Calculated properties

crystal  case  method  remark  result
gaseous Hf(EtCp)(NMe2)3  name: tris(dimethylamido)(ethylcyclopentadienyl)hafnium  G0W0@ωB97X-D3(BJ)//ωB97X-D3(BJ)  not checked against measurements  BE of occupied level 7 (levels counted from the highest, degeneracies grouped) 12.1 eV; BE of occupied level 8 (levels counted from the highest, degeneracies grouped) 12.6 eV; BE of occupied level 9 (levels counted from the highest, degeneracies grouped) 13.3 eV; BE of occupied level 10 (levels counted from the highest, degeneracies grouped) 13.5 eV; BE of occupied level 11 (levels counted from the highest, degeneracies grouped) 13.6 eV; BE of occupied level 12 (levels counted from the highest, degeneracies grouped) 14.4 eV
gaseous Mo(iPrCp)H2  name: dihydrido(isopropylcyclopentadienyl)molybdenum  G0W0@ωB97X-D3(BJ)//ωB97X-D3(BJ)  not checked against measurements  BE of occupied level 7 (levels counted from the highest, degeneracies grouped) 9.8 eV; BE of occupied level 8 (levels counted from the highest, degeneracies grouped) 9.8 eV; BE of occupied level 9 (levels counted from the highest, degeneracies grouped) 10.3 eV; BE of occupied level 10 (levels counted from the highest, degeneracies grouped) 10.3 eV; BE of occupied level 11 (levels counted from the highest, degeneracies grouped) 10.8 eV; BE of occupied level 12 (levels counted from the highest, degeneracies grouped) 12.2 eV
gaseous WSF2  name: difluorosulfidotungsten  G0W0@ωB97X-D3(BJ)//ωB97X-D3(BJ)  not checked against measurements  BE of occupied level 7 (levels counted from the highest, degeneracies grouped) 17.3 eV; BE of occupied level 8 (levels counted from the highest, degeneracies grouped) 17.9 eV; BE of occupied level 9 (levels counted from the highest, degeneracies grouped) 21.4 eV; BE of occupied level 10 (levels counted from the highest, degeneracies grouped) 37.0 eV
gaseous MoO2MeCl  name: chloro(methyl)dioxomolybdenum  G0W0@ωB97X-D3(BJ)//ωB97X-D3(BJ)  not checked against measurements  BE of occupied level 7 (levels counted from the highest, degeneracies grouped) 13.9 eV; BE of occupied level 8 (levels counted from the highest, degeneracies grouped) 14.3 eV; BE of occupied level 9 (levels counted from the highest, degeneracies grouped) 14.8 eV; BE of occupied level 10 (levels counted from the highest, degeneracies grouped) 15.1 eV; BE of occupied level 11 (levels counted from the highest, degeneracies grouped) 15.2 eV; BE of occupied level 12 (levels counted from the highest, degeneracies grouped) 15.4 eV
gaseous Ir(O2CH)2  name: bis(formato)iridium  G0W0@ωB97X-D3(BJ)//ωB97X-D3(BJ)  not checked against measurements  BE of occupied level 7 (levels counted from the highest, degeneracies grouped) 10.0 eV; BE of occupied level 8 (levels counted from the highest, degeneracies grouped) 12.0 eV; BE of occupied level 9 (levels counted from the highest, degeneracies grouped) 12.3 eV; BE of occupied level 10 (levels counted from the highest, degeneracies grouped) 12.7 eV; BE of occupied level 11 (levels counted from the highest, degeneracies grouped) 13.2 eV; BE of occupied level 12 (levels counted from the highest, degeneracies grouped) 14.3 eV
gaseous Si(allyl)Cl3  name: (allyl)trichlorosilane  G0W0@ωB97X-D3(BJ)//ωB97X-D3(BJ)  -  BE of occupied level 7 (levels counted from the highest, degeneracies grouped) 14.4 eV; BE of occupied level 8 (levels counted from the highest, degeneracies grouped) 14.5 eV; BE of occupied level 9 (levels counted from the highest, degeneracies grouped) 14.9 eV; BE of occupied level 10 (levels counted from the highest, degeneracies grouped) 15.5 eV; BE of occupied level 11 (levels counted from the highest, degeneracies grouped) 16.6 eV; BE of occupied level 12 (levels counted from the highest, degeneracies grouped) 17.6 eV
gaseous Si(SiH3)3  name: tris(silyl)silicon  G0W0@ωB97X-D3(BJ)//ωB97X-D3(BJ)  not checked against measurements  BE of occupied level 7 (levels counted from the highest, degeneracies grouped) 15.1 eV; BE of occupied level 8 (levels counted from the highest, degeneracies grouped) 17.9 eV; BE of occupied level 9 (levels counted from the highest, degeneracies grouped) 18.8 eV
gaseous Zr(NHMe)4  name: tetrakis(methylamido)zirconium  G0W0@ωB97X-D3(BJ)//ωB97X-D3(BJ)  not checked against measurements  BE of occupied level 7 (levels counted from the highest, degeneracies grouped) 14.6 eV; BE of occupied level 8 (levels counted from the highest, degeneracies grouped) 15.5 eV; BE of occupied level 9 (levels counted from the highest, degeneracies grouped) 15.6 eV; BE of occupied level 10 (levels counted from the highest, degeneracies grouped) 15.8 eV; BE of occupied level 11 (levels counted from the highest, degeneracies grouped) 21.0 eV; BE of occupied level 12 (levels counted from the highest, degeneracies grouped) 26.0 eV
gaseous Hf(NCO)2  name: bis(isocyanato)hafnium  G0W0@ωB97X-D3(BJ)//ωB97X-D3(BJ)  not checked against measurements  BE of occupied level 7 (levels counted from the highest, degeneracies grouped) 17.8 eV; BE of occupied level 8 (levels counted from the highest, degeneracies grouped) 18.2 eV; BE of occupied level 9 (levels counted from the highest, degeneracies grouped) 28.6 eV; BE of occupied level 10 (levels counted from the highest, degeneracies grouped) 34.2 eV
gaseous HfCl2(OEt)  name: dichloro(ethoxo)hafnium  G0W0@ωB97X-D3(BJ)//ωB97X-D3(BJ)  not checked against measurements  BE of occupied level 7 (levels counted from the highest, degeneracies grouped) 12.7 eV; BE of occupied level 8 (levels counted from the highest, degeneracies grouped) 13.2 eV; BE of occupied level 9 (levels counted from the highest, degeneracies grouped) 13.9 eV; BE of occupied level 10 (levels counted from the highest, degeneracies grouped) 14.2 eV; BE of occupied level 11 (levels counted from the highest, degeneracies grouped) 15.1 eV; BE of occupied level 12 (levels counted from the highest, degeneracies grouped) 16.6 eV
gaseous Mo(OH)3  name: trihydroxomolybdenum  G0W0@ωB97X-D3(BJ)//ωB97X-D3(BJ)  not checked against measurements  BE of occupied level 7 (levels counted from the highest, degeneracies grouped) 12.5 eV; BE of occupied level 8 (levels counted from the highest, degeneracies grouped) 12.9 eV; BE of occupied level 9 (levels counted from the highest, degeneracies grouped) 13.2 eV; BE of occupied level 10 (levels counted from the highest, degeneracies grouped) 16.4 eV; BE of occupied level 11 (levels counted from the highest, degeneracies grouped) 16.8 eV; BE of occupied level 12 (levels counted from the highest, degeneracies grouped) 30.3 eV
gaseous GeH2Br2  name: dibromogermane  G0W0@ωB97X-D3(BJ)//ωB97X-D3(BJ)  not checked against measurements  BE of occupied level 7 (levels counted from the highest, degeneracies grouped) 24.3 eV; BE of occupied level 8 (levels counted from the highest, degeneracies grouped) 24.9 eV
gaseous SiH2(NiPr2)  name: (diisopropylamido)dihydridosilicon  G0W0@ωB97X-D3(BJ)//ωB97X-D3(BJ)  not checked against measurements  BE of occupied level 7 (levels counted from the highest, degeneracies grouped) 12.2 eV; BE of occupied level 8 (levels counted from the highest, degeneracies grouped) 12.3 eV; BE of occupied level 9 (levels counted from the highest, degeneracies grouped) 12.9 eV; BE of occupied level 10 (levels counted from the highest, degeneracies grouped) 13.3 eV; BE of occupied level 11 (levels counted from the highest, degeneracies grouped) 13.8 eV; BE of occupied level 12 (levels counted from the highest, degeneracies grouped) 14.3 eV
gaseous AsH2(OSiMe3)  name: (trimethylsiloxy)arsine  G0W0@ωB97X-D3(BJ)//ωB97X-D3(BJ)  -  BE of occupied level 7 (levels counted from the highest, degeneracies grouped) 13.5 eV; BE of occupied level 8 (levels counted from the highest, degeneracies grouped) 14.0 eV; BE of occupied level 9 (levels counted from the highest, degeneracies grouped) 14.3 eV; BE of occupied level 10 (levels counted from the highest, degeneracies grouped) 14.7 eV; BE of occupied level 11 (levels counted from the highest, degeneracies grouped) 16.4 eV
gaseous BEtCl  name: chloro(ethyl)boron  G0W0@ωB97X-D3(BJ)//ωB97X-D3(BJ)  not checked against measurements  BE of occupied level 7 (levels counted from the highest, degeneracies grouped) 13.1 eV; BE of occupied level 8 (levels counted from the highest, degeneracies grouped) 13.6 eV; BE of occupied level 9 (levels counted from the highest, degeneracies grouped) 13.9 eV; BE of occupied level 10 (levels counted from the highest, degeneracies grouped) 15.0 eV; BE of occupied level 11 (levels counted from the highest, degeneracies grouped) 15.8 eV; BE of occupied level 12 (levels counted from the highest, degeneracies grouped) 16.4 eV
gaseous SiH(NMe2)3  name: tris(dimethylamino)silane (3DMAS)  G0W0@ωB97X-D3(BJ)//ωB97X-D3(BJ)  -  BE of occupied level 7 (levels counted from the highest, degeneracies grouped) 13.8 eV; BE of occupied level 8 (levels counted from the highest, degeneracies grouped) 14.7 eV; BE of occupied level 9 (levels counted from the highest, degeneracies grouped) 15.0 eV; BE of occupied level 10 (levels counted from the highest, degeneracies grouped) 15.4 eV; BE of occupied level 11 (levels counted from the highest, degeneracies grouped) 15.7 eV; BE of occupied level 12 (levels counted from the highest, degeneracies grouped) 16.0 eV
gaseous Si(SH)2  name: bis(sulfanyl)silicon  G0W0@ωB97X-D3(BJ)//ωB97X-D3(BJ)  -  BE of occupied level 7 (levels counted from the highest, degeneracies grouped) 16.4 eV
gaseous c-C4H2F6  name: 1,1,2,2,3,3-hexafluorocyclobutane  G0W0@ωB97X-D3(BJ)//ωB97X-D3(BJ)  -  BE of occupied level 7 (levels counted from the highest, degeneracies grouped) 16.8 eV; BE of occupied level 8 (levels counted from the highest, degeneracies grouped) 16.9 eV; BE of occupied level 9 (levels counted from the highest, degeneracies grouped) 17.2 eV; BE of occupied level 10 (levels counted from the highest, degeneracies grouped) 18.1 eV; BE of occupied level 11 (levels counted from the highest, degeneracies grouped) 18.9 eV; BE of occupied level 12 (levels counted from the highest, degeneracies grouped) 19.5 eV
gaseous HfCl2(NH3)  name: amminedichlorohafnium  G0W0@ωB97X-D3(BJ)//ωB97X-D3(BJ)  not checked against measurements; spin-contaminated  BE of occupied level 7 (levels counted from the highest, degeneracies grouped) 18.5 eV; BE of occupied level 8 (levels counted from the highest, degeneracies grouped) 24.0 eV; BE of occupied level 9 (levels counted from the highest, degeneracies grouped) 29.5 eV
gaseous MoO2(OiPr)  name: isopropoxodioxomolybdenum  G0W0@ωB97X-D3(BJ)//ωB97X-D3(BJ)  not checked against measurements  BE of occupied level 7 (levels counted from the highest, degeneracies grouped) 13.3 eV; BE of occupied level 8 (levels counted from the highest, degeneracies grouped) 13.4 eV; BE of occupied level 9 (levels counted from the highest, degeneracies grouped) 13.6 eV; BE of occupied level 10 (levels counted from the highest, degeneracies grouped) 14.2 eV; BE of occupied level 11 (levels counted from the highest, degeneracies grouped) 14.2 eV; BE of occupied level 12 (levels counted from the highest, degeneracies grouped) 14.5 eV
gaseous VMe2  name: dimethylvanadium  G0W0@ωB97X-D3(BJ)//ωB97X-D3(BJ)  not checked against measurements  BE of occupied level 7 (levels counted from the highest, degeneracies grouped) 10.1 eV; BE of occupied level 8 (levels counted from the highest, degeneracies grouped) 13.3 eV; BE of occupied level 9 (levels counted from the highest, degeneracies grouped) 21.1 eV
gaseous ScCp2(SH)  name: bis(cyclopentadienyl)(sulfanyl)scandium  G0W0@ωB97X-D3(BJ)//ωB97X-D3(BJ)  not checked against measurements  BE of occupied level 7 (levels counted from the highest, degeneracies grouped) 13.1 eV; BE of occupied level 8 (levels counted from the highest, degeneracies grouped) 13.3 eV; BE of occupied level 9 (levels counted from the highest, degeneracies grouped) 13.8 eV; BE of occupied level 10 (levels counted from the highest, degeneracies grouped) 13.9 eV; BE of occupied level 11 (levels counted from the highest, degeneracies grouped) 17.7 eV; BE of occupied level 12 (levels counted from the highest, degeneracies grouped) 18.2 eV
gaseous NiCp2  name: bis(cyclopentadienyl)nickel  G0W0@ωB97X-D3(BJ)//ωB97X-D3(BJ)  not checked against measurements  BE of occupied level 7 (levels counted from the highest, degeneracies grouped) 10.0 eV; BE of occupied level 8 (levels counted from the highest, degeneracies grouped) 10.5 eV; BE of occupied level 9 (levels counted from the highest, degeneracies grouped) 11.8 eV; BE of occupied level 10 (levels counted from the highest, degeneracies grouped) 12.5 eV; BE of occupied level 11 (levels counted from the highest, degeneracies grouped) 12.8 eV; BE of occupied level 12 (levels counted from the highest, degeneracies grouped) 13.0 eV
gaseous MnCp  name: (cyclopentadienyl)manganese  G0W0@ωB97X-D3(BJ)//ωB97X-D3(BJ)  not checked against measurements  BE of occupied level 7 (levels counted from the highest, degeneracies grouped) 13.2 eV; BE of occupied level 8 (levels counted from the highest, degeneracies grouped) 13.2 eV; BE of occupied level 9 (levels counted from the highest, degeneracies grouped) 13.4 eV; BE of occupied level 10 (levels counted from the highest, degeneracies grouped) 13.8 eV; BE of occupied level 11 (levels counted from the highest, degeneracies grouped) 14.0 eV; BE of occupied level 12 (levels counted from the highest, degeneracies grouped) 17.6 eV
gaseous RuF3(NH2)  name: amidotrifluororuthenium  G0W0@ωB97X-D3(BJ)//ωB97X-D3(BJ)  not checked against measurements; a ground state's spin is unsure  BE of occupied level 7 (levels counted from the highest, degeneracies grouped) 13.3 eV; BE of occupied level 8 (levels counted from the highest, degeneracies grouped) 13.4 eV; BE of occupied level 9 (levels counted from the highest, degeneracies grouped) 13.7 eV; BE of occupied level 10 (levels counted from the highest, degeneracies grouped) 13.9 eV; BE of occupied level 11 (levels counted from the highest, degeneracies grouped) 14.5 eV; BE of occupied level 12 (levels counted from the highest, degeneracies grouped) 14.5 eV
gaseous MoBr(CO)3  name: bromotricarbonylmolybdenum  G0W0@ωB97X-D3(BJ)//ωB97X-D3(BJ)  not checked against measurements  BE of occupied level 7 (levels counted from the highest, degeneracies grouped) 11.1 eV; BE of occupied level 8 (levels counted from the highest, degeneracies grouped) 11.9 eV; BE of occupied level 9 (levels counted from the highest, degeneracies grouped) 15.1 eV; BE of occupied level 10 (levels counted from the highest, degeneracies grouped) 15.5 eV; BE of occupied level 11 (levels counted from the highest, degeneracies grouped) 15.8 eV; BE of occupied level 12 (levels counted from the highest, degeneracies grouped) 16.2 eV
gaseous CoCp(PMe3)  name: (cyclopentadienyl)(trimethylphosphine)cobalt  G0W0@ωB97X-D3(BJ)//ωB97X-D3(BJ)  not checked against measurements  BE of occupied level 7 (levels counted from the highest, degeneracies grouped) 7.9 eV; BE of occupied level 8 (levels counted from the highest, degeneracies grouped) 8.1 eV; BE of occupied level 9 (levels counted from the highest, degeneracies grouped) 8.9 eV; BE of occupied level 10 (levels counted from the highest, degeneracies grouped) 9.4 eV; BE of occupied level 11 (levels counted from the highest, degeneracies grouped) 10.0 eV; BE of occupied level 12 (levels counted from the highest, degeneracies grouped) 10.4 eV
gaseous Mo(CO)3(PMe3)  name: tricarbonyl(trimethylphosphine)molybdenum  G0W0@ωB97X-D3(BJ)//ωB97X-D3(BJ)  not checked against measurements  BE of occupied level 7 (levels counted from the highest, degeneracies grouped) 14.0 eV; BE of occupied level 8 (levels counted from the highest, degeneracies grouped) 14.0 eV; BE of occupied level 9 (levels counted from the highest, degeneracies grouped) 14.3 eV; BE of occupied level 10 (levels counted from the highest, degeneracies grouped) 14.3 eV; BE of occupied level 11 (levels counted from the highest, degeneracies grouped) 14.6 eV; BE of occupied level 12 (levels counted from the highest, degeneracies grouped) 14.7 eV
gaseous TaF5(AsH3)  name: (arsine)pentafluorotantalum  G0W0@ωB97X-D3(BJ)//ωB97X-D3(BJ)  not checked against measurements  BE of occupied level 7 (levels counted from the highest, degeneracies grouped) 16.7 eV; BE of occupied level 8 (levels counted from the highest, degeneracies grouped) 16.9 eV; BE of occupied level 9 (levels counted from the highest, degeneracies grouped) 17.3 eV; BE of occupied level 10 (levels counted from the highest, degeneracies grouped) 22.4 eV; BE of occupied level 11 (levels counted from the highest, degeneracies grouped) 35.8 eV; BE of occupied level 12 (levels counted from the highest, degeneracies grouped) 36.7 eV
gaseous Nb(NtBu)Cl3  name: (tert-butylimido)trichloroniobium  G0W0@ωB97X-D3(BJ)//ωB97X-D3(BJ)  not checked against measurements  BE of occupied level 7 (levels counted from the highest, degeneracies grouped) 13.3 eV; BE of occupied level 8 (levels counted from the highest, degeneracies grouped) 13.6 eV; BE of occupied level 9 (levels counted from the highest, degeneracies grouped) 14.4 eV; BE of occupied level 10 (levels counted from the highest, degeneracies grouped) 15.7 eV; BE of occupied level 11 (levels counted from the highest, degeneracies grouped) 16.0 eV; BE of occupied level 12 (levels counted from the highest, degeneracies grouped) 18.2 eV
gaseous Ru(CO)2(tBu-dad)  name: dicarbonyl(1,4-di-tert-butyl-1,4-diazabutadiene)ruthenium  G0W0@ωB97X-D3(BJ)//ωB97X-D3(BJ)  not checked against measurements; a ground state's spin is unsure  BE of occupied level 7 (levels counted from the highest, degeneracies grouped) 10.2 eV; BE of occupied level 8 (levels counted from the highest, degeneracies grouped) 10.5 eV; BE of occupied level 9 (levels counted from the highest, degeneracies grouped) 10.7 eV; BE of occupied level 10 (levels counted from the highest, degeneracies grouped) 11.5 eV; BE of occupied level 11 (levels counted from the highest, degeneracies grouped) 11.8 eV; BE of occupied level 12 (levels counted from the highest, degeneracies grouped) 11.9 eV
gaseous COI2  name: diiodooxocarbon  G0W0@ωB97X-D3(BJ)//ωB97X-D3(BJ)  -  BE of occupied level 7 (levels counted from the highest, degeneracies grouped) 16.0 eV; BE of occupied level 8 (levels counted from the highest, degeneracies grouped) 18.4 eV